First-principles data

| Crystal | Symmetry | System | Theory | Remark | Result |
|---|---|---|---|---|---|
| In2SeS | P-6m2 | - | LDA | - | average volume per atom 26.4 A^3/atom |
| Mg3Zr | Pm-3m | at the lattice parameters of ZrCd3 | PET-OMat-S (machine-learned potential) | without LO-TO splitting | ω_max(Γ) 265 1/cm |
| Mo2Se8TaW | Cm | uniaxial [010] strain of +1.5% | PBE+D3(BJ) | - | strain-induced change in total energy 2.251 meV atom⁻¹; uniaxial normal stress (compression negative) 2.420 GPa |
| Al2CuNi | Cmmm | - | EAM (force field) | - | Voigt–Reuss–Hill shear modulus 14.64 GPa; polycrystalline Young's modulus (Hill) 41.49 GPa; Voigt-Reuss-Hill Poisson ratio ν_VRH 0.417; v_L (polycrystal) 4.813 km s⁻¹; transverse sound velocity v_t of the polycrystalline aggregate 1.817 km s⁻¹; Debye temperature from elastic wave velocities 241.1 K |